DFT results

tetragonal CaPd<sub>2</sub>P<sub>2</sub>(100) slab in No. 139, 8.2 Å thick film
functional: DFT-PBEsol
remark: doubtful
density of states within about 0.2 eV of the Fermi level: 0.369 states/eV per atom

Mn2ZnAl in P4/mmm
functional: DFT-PBEsol
density of states within about 0.2 eV of the Fermi level: 0.684 states/eV per atom
mean Fermi velocity: 3.711 10⁵ m/s
spin polarisation near the Fermi level: -46.77 %
largest spin moment on one atom: 2.456 μB

monoclinic TaMoS<sub>4</sub> in No. 6
functional: DFT-r2SCAN
density of states within about 0.2 eV of the Fermi level: 0.405 states/eV per atom

cubic zirconium nitride
functional: DFT-PBE
density of states within about 0.2 eV of the Fermi level: 0.337 states/eV per atom
mean Fermi velocity: 10.10 10⁵ m/s